{"formula": "Pd3In2PCl", "sg": "R3m", "case": "S substituting for P, 1 in 4", "xc": "PBEsol", "electronic density of states near the Fermi level (within about 0.4 eV) [states/eV per atom]": 0.404}
{"formula": "Ti2GeO6", "sg": "C2, monoclinic", "xc": "LDA", "remark": "doubtful: it includes the strain energy of another functional's geometry", "ΔEf [eV/atom]": -2.7}
{"formula": "LuNbO4", "sg": "P2/c, monoclinic", "xc": "PBEsol", "atomic volume [Å³/atom]": 12}
{"formula": "Ba2SnO4", "case": "(001) thin film, about 13 Å thick, with Sr for the outermost Ba", "xc": "HSE06", "ionization potential (IP) [eV]": 5.6}
{"formula": "RbSrCO3F", "sg": "P-6m2", "xc": "r²SCAN+D3(BJ)", "ΔEf [eV/atom]": -2.7}
{"formula": "SnSi7", "sg": "I-42m, tetragonal", "case": "Co_Si defect (site 1 of 3), 1 in 28", "xc": "PBE", "net spin magnetic moment per cell [Bohr magnetons]": 1, "max. atomic spin moment ms [Bohr magnetons]": 0.761}
{"formula": "SiGe", "sg": "P3m1", "case": "neutral Ge-on-Si antisite (site 1 of 4), 32-atom cell, Ge-rich", "xc": "PET-OMat-S (machine-learned potential)", "E_f [eV]": 0.1}
{"formula": "SnGe2SeTe2", "sg": "P3m1", "case": "(11-20) surface, 6.3 Å film", "xc": "HSE06@PBE", "electron affinity (EA) [eV]": 4.1}